Q: What does GGA-PBEsol give for InLuScZn (I4/mmm) (under biaxial strain of -1.5% in the (110) plane)?
A: The frequency of the lowest Γ-point optical mode (negative values denote imaginary frequencies) is 68.40 cm⁻¹.

In experiments on unstrained HfO2 (phase not stated), the density is 10.108 g/cm³ (X-ray diffraction).
Q: What does r2SCAN meta-GGA give for HfO2 (P42/nmc) (-2.4% biaxial strain in the (001) plane)?
A: The lattice constant a is 3.476 Å, the unit-cell edge length c is 5.236 Å, the crystallographic density D_x is 11.05 g/cm³, the average nearest-neighbour interatomic distance is 2.026 Å, the shortest center-to-vertex distance in the O coordination polyhedron is 2.026 Å and the largest O–ligand distance in the first coordination shell is 2.026 Å.

Q: What does r2SCAN meta-GGA give for Br₃Cs₂IMg (Immm)?
A: The atomic volume is 40 A^3/atom.

Q: What does r2SCAN+D3(BJ)-ATM give for BrCs₂IO₈ (I-4m2) (+1.5% biaxial strain in (001), no Poisson relaxation)?
A: The frequency of the lowest Γ-point optical mode (negative values denote imaginary frequencies) is -40.99 cm⁻¹, the average electronic part of the relative permittivity is 2.437, the orientationally averaged refractive index in the long-wavelength limit is 1.561 and the birefringence n_∥ − n_⊥ relative to the optic axis is -0.005.

Q: What does sX-LDA give for CdMg₂O₄Zn (P-4m2)?
A: The computed energy gap is 2.8 eV.

Q: What does r2SCAN meta-GGA give for AlNaSe₂ (R3m)?
A: The orientation-averaged phonon thermal conductivity at room temperature is 3.466 W m-1 K-1, the κ_L perpendicular to c at room temperature is 4.276 W m-1 K-1, the lattice thermal conductivity parallel to c (300 K) is 1.847 W m-1 K-1 and the directionally averaged lattice thermal conductivity at room temperature without isotope scattering is 3.504 W m-1 K-1.

Q: What does MS2 give for HNTi (F-43m)?
A: The atomic volume is 8 A^3/atom.

Q: What does PET-MAD-S 1.6 (machine-learned potential) give for Mg2ZrO4 (Pbam)?
A: The frequency of the lowest Γ-point optical mode (negative values denote imaginary frequencies) is 45.28 cm⁻¹.

Task: estimate the MACE-MPA-0 (machine-learned potential) result for BaLi₂Ni₃ (P6/mmm).
Answer: atomic volume 17 A^3/atom

Q: What does PET-OMat-S (machine-learned potential) give for Al₂Co₆InZr₃ (Immm)?
A: The atomic volume is 14 A^3/atom.

Q: What does PET-MAD-S 1.6 (machine-learned potential) give for C₂GeSi₂Sn (P3m1)?
A: The Voigt–Reuss–Hill shear modulus is 77.70 GPa, the Young's modulus (Voigt–Reuss–Hill average) is 193.0 GPa, the single-crystal elastic constant C11 is 215.5 GPa, the single-crystal elastic constant C12 is 67.37 GPa, the single-crystal elastic constant C13 is 66.38 GPa and the single-crystal elastic constant C33 is 302.5 GPa.

Q: What does GGA-PBEsol give for CaLa2HfO6 (R3)?
A: The static k value is 21.

Q: What does GGA-PBEsol give for BrCl₃Li₄ (Amm2)?
A: The frequency of the lowest Γ-point optical mode (negative values denote imaginary frequencies) is 25.68 cm⁻¹, the average electronic part of the relative permittivity is 2.539 and the orientationally averaged refractive index in the long-wavelength limit is 1.593.

Q: What does GGA-PBEsol give for HgSe₄Sn₂Zn (C2/m)?
A: The crystallographic density D_x is 7.312 g/cm³, the average nearest-neighbour interatomic distance is 2.728 Å, the lattice constant a is 13.18 Å, the b-axis length is 4.042 Å, the unit-cell edge length c is 7.107 Å and the angle between the a and c axes of the conventional cell is 100.6 deg.

Q: What does r2SCAN meta-GGA give for RuAl3 (Pm-3n)?
A: The B_0 is 158 GPa.

Task: estimate the r2SCAN meta-GGA result for zircon-type LuO₄V (uniaxial ε_[110] = +2%, ε_⊥ = 0).
Answer: frequency of the lowest Γ-point optical mode (negative values denote imaginary frequencies) 104.1 cm⁻¹, average electronic part of the relative permittivity 4.097 and orientationally averaged refractive index in the long-wavelength limit 2.024

Task: estimate the GGA-PBEsol result for Ag₂S₃SeSiZn (P1).
Answer: average electronic part of the relative permittivity 7.339 and orientationally averaged refractive index in the long-wavelength limit 2.709

Q: What does HSE06 hybrid DFT give for CuGa₂Pd₂Sc (P-3m1)?
A: The DOS near E_F (about ±0.2 eV) is 0.338 states/eV per atom.

Task: estimate the GGA-PBEsol result for Ga₃O₆Sc (R-3).
Answer: frequency of the lowest Γ-point optical mode (negative values denote imaginary frequencies) 77.87 cm⁻¹, average electronic part of the relative permittivity 4.660, orientationally averaged refractive index in the long-wavelength limit 2.159 and birefringence n_∥ − n_⊥ relative to the optic axis -0.033

Q: What does WC give for BiNa₂Te₄Y (P2/m) (under biaxial strain of -1% in the (100) plane)?
A: The atomic volume is 31 A^3/atom.

Task: estimate the GGA-PBEsol result for Ag₂Ca₂F₂SeTe (P4mm).
Answer: atomic volume 19 A^3/atom

Q: What does DD-RSH-CAM give for BLiO₄Sn (I-4)?
A: The computed energy gap is 6.7 eV.

Task: estimate the HSE06 hybrid DFT result for NiZnGa (Pmmm).
Answer: computed energy gap 0.0 eV

Q: What does PET-OMat-S (machine-learned potential) give for Cl₆Cs₂Pu (P-3m1) (under biaxial strain of +1.6% in the (11-20) plane)?
A: The frequency of the lowest Γ-point optical mode (negative values denote imaginary frequencies) is 24.96 cm⁻¹.